{"compound": "Mg6HfO8", "space_group": "Fm-3m", "method": "r²SCAN", "mean electronic dielectric constant ε∞": 3.154, "n∞ (orientational average)": 1.776, "double refraction (ne − no)": 0.000}
{"compound": "BaSrLaTaO6", "space_group": "Cm", "method": "GGA-PBEsol", "mean electronic dielectric constant ε∞": 4.623, "n∞ (orientational average)": 2.150}
{"compound": "TiGeSi2O8", "space_group": "Immm", "method": "GGA-PBEsol", "mean electronic dielectric constant ε∞": 4.814, "n∞ (orientational average)": 2.194}
{"compound": "MgAsO3", "space_group": "#148", "method": "GGA-PBEsol", "mean electronic dielectric constant ε∞": 5.487, "n∞ (orientational average)": 2.342, "double refraction (ne − no)": -0.074}
{"compound": "RbIBrCl", "space_group": "#160", "method": "r²SCAN", "mean electronic dielectric constant ε∞": 3.348, "n∞ (orientational average)": 1.830, "double refraction (ne − no)": 0.544}
{"compound": "Ga2Te5", "space_group": "#87", "system": "sheared by +2.4% between the [001] and [110] axes", "method": "GGA-PBEsol", "remark": "doubtful", "mean electronic dielectric constant ε∞": 17.19, "n∞ (orientational average)": 4.146}
{"compound": "PbS", "space_group": "#11", "system": "at 1.5 GPa", "method": "r²SCAN", "remark": "doubtful", "mean electronic dielectric constant ε∞": 9.230, "n∞ (orientational average)": 3.038, "measured": "PbS (Fm-3m) at ambient pressure: refractive index 4.19 (at 6000 nm); PbS (cubic, Fm-3m) at ambient pressure: electronic permittivity 17.2"}
{"compound": "Sr2ZnO3", "space_group": "Pnma", "system": "+2% biaxial strain in the (100) plane, other dimensions held", "method": "r2SCAN+D3(BJ)", "mean electronic dielectric constant ε∞": 3.764, "n∞ (orientational average)": 1.940}